Computed values

Within r2SCAN+rVV10, Hf(NO3)4 adsorbed on a full inhibitor layer of bis(dimethylamino)dimethylsilane (bound by SiMe2(NMe2)2 + H* → SiC4H12N* + C2H7N; 2.1 per nm²), less one molecule per cell, on amorphous SiO2 with 4.1×10¹⁴ OH/cm² (A = 1.45 nm² per cell) (remark: not checked against measurements; one patch of a glass that a learned potential made; the reference layer relaxed to a lower form; the slab has a lower form) is found to have an adsorption energy for molecular (undissociated) adsorption, negative if favorable of -0.91 eV.